With DFT (LDA), we obtain for a (001) slab of zirconium (Fm-3m) (d_slab = 11.3 Å) a density of states within about 0.2 eV of the Fermi level of 1.863 states/eV per atom.
With PBE+D3(BJ), we obtain for a neutral Hf vacancy (site 3 of 3) in Hf3TiSe8 (P2/m) (24-atom cell) (remark: doubtful: the moment doesn't fit the electron count, so bands are partly filled on this k-mesh) a net spin moment of the cell of 1.196 μB and a largest spin moment on one atom of 0.127 μB.
With optB88-vdW, we obtain for a (11-20) slab of HfOTe (P3m1) (d_slab = 7.1 Å) a calculated band gap of 1.5 eV.
Calculations on a (10-10) film of MgCd2Zn3O6 (magnesium cadmium zinc oxide) (~10 Å thick ({11-20} of the parent hexagonal lattice)) with HSE06@PBE yield an electron affinity of 4.6 eV.
In the lab, ZnO (P63mc) shows an ionisation energy of 7.3 eV (n-type, depends on adsorbed gases). Calculations on a (110) slab of zinc monoxide (F-43m) (d_slab = 4.9 Å) with DFT (LDA) yield an ionization energy of 6.3 eV.
Calculations on a (100) slab of Sr4As2O (I4/mmm) (d_slab = 4.9 Å) with PBE+D4 yield an ionization energy of 2.7 eV.
With DFT (PBEsol), we obtain for a (110) film of iron rhodium (around 11 angstroms thick, outermost iron swapped out for zirconium) a density of states within about 0.2 eV of the Fermi level of 1.026 states/eV per atom, a spin polarisation near the Fermi level of -38.84 % and a largest spin moment on one atom of 3.147 μB.
Calculations on Al5P4As (R3m) with PET-OMat-S (machine-learned potential) yield an elastic constant C44 of 40.23 GPa.
With DFT (PBEsol), we obtain for the (100) surface of AgO4I (I-42m) (10.4 Å film) a surface energy of 0.1 J/m2.
With DFT (PBE), we obtain for the Cu-Zn compound CuZn (R-3m) a density of states within about 0.4 eV of the Fermi level of 0.242 states/eV per atom.
With PET-OMat-S (machine-learned potential), we obtain for the Co-Pt-Ni compound CoPt2Ni (Pmmm) (remark: without LO-TO splitting) a top optical phonon of 225 cm-1.
Calculations on SnGeSi2O8 (C2) with rigid-ion Morse (force field) yield a bulk modulus of 5 GPa.
With hybrid DFT (HSE06), we obtain for Li4SiCPN3 (Amm2) a calculated band gap of 2.3 eV.
With DFT (r2SCAN), we obtain for substitutional Bi on the Si site in PbSiS3 (R3c) (25% Bi-doped) a calculated widest gap near the Fermi level of 1.615 eV and a calculated gap between filled and empty levels of 0.000 eV.
Calculations on a (110) slab of LaSO (Cmce) (d_slab = 10.9 Å) with DFT (LDA) yield an electron affinity of 1.9 eV.
Calculations on Ba2TiNbO6 (Fm-3m) with DFT (PBE) yield a density of states within about 0.4 eV of the Fermi level of 0.213 states/eV per atom.
With DFT (PBE), we obtain for a P substitutional in α-germanium (3.12% P-doped) a lattice constant a of 5.768 Å, a mean distance from the doped site to its 4 nearest neighbours of 2.463 Å and a change in volume per atom of 0.374 %.
Calculations on the Co-Cu-Al compound CoCuAl2 (P4/mmm) with vdW-DF-cx (remark: doubtful: it includes the strain energy of another functional's geometry) yield an energy of formation of -0.4 eV/atom.
Calculations on a (001) film of Pt2GeSi (~7 Å thick, indexed on the ordered crystal's axes) with DFT (PBEsol) yield a density of states within about 0.2 eV of the Fermi level of 0.360 states/eV per atom.
Calculations on substitutional Ni on the Co site in Fe-Co compound Fe3Co (R-3m) (20% Ni-doped) with DFT (PBE) yield a density of states within about 0.4 eV of the Fermi level of 0.768 states/eV per atom, a spin polarisation near the Fermi level of -20.25 %, a net spin moment of the cell of 45.01 μB and a largest spin moment on one atom of 2.507 μB.
Calculations on the (001) surface of GeSiO4 (C2) (6.3 Å film) with DFT (r2SCAN) yield an ionization energy of 8.4 eV.
Calculations on TaW3Se8 (tantalum tungsten selenide) (P-6m2) with PBE+D3(BJ) yield a lattice constant a of 3.317 Å and a lattice constant c of 25.46 Å.
With r2SCAN+rVV10, we obtain for Al2Ga2AsSb3 (Cm) a calculated band gap of 0.8 eV.
Calculations on LaRu3Si2 (lanthanum ruthenium silicide) (P6/mmm) with DFT (r2SCAN) (remark: doubtful: it relaxed to a cell whose proportions differ from the given one's by over 8%) yield a density of states within about 0.4 eV of the Fermi level of 0.402 states/eV per atom.
With DFT (PBEsol), we obtain for a (001) slab of iron trigallide (P42/mnm) (d_slab = 13.0 Å) a work function of 4.5 eV.
With DFT (PBE), we obtain for Co4Al3Fe (Im-3m) a lattice constant a of 5.696 Å.
Calculations on a neutral C antisite on the Si site (site 9 of 9) in GeSi9C4 (Cm) (42-site supercell, all Δμ = 0 relative to the elemental phases) with MACE-MPA-0 (machine-learned potential) (remark: doubtful: it relaxed to a cell whose proportions differ from the given one's by over 8%) yield a defect formation energy of 0.8 eV.
With DFT (PBEsol), we obtain for a (10-10) slab of TaMoN2 (tantalum molybdenum nitride) (P-3m1) (d_slab = 9.9 Å) a density of states within about 0.2 eV of the Fermi level of 0.390 states/eV per atom.
Calculations on CuInW2O8 (copper indium tungsten oxide) (C2/c) with DFT (PBE) yield a calculated band gap of 0.7 eV.
With RPBE, we obtain for a (010) slab of Al5P3As2 (Imm2) (d_slab = 9.8 Å) an electron affinity of 4.6 eV.
Calculations on Si2GeC (P-4m2) with DFT (r2SCAN) yield a volume of 15 Å³/atom.
Calculations on a (100) slab of umangite (Cu3Se2) (d_slab = 12.5 Å) with r2SCAN+D3(BJ) yield a work function of 5.6 eV.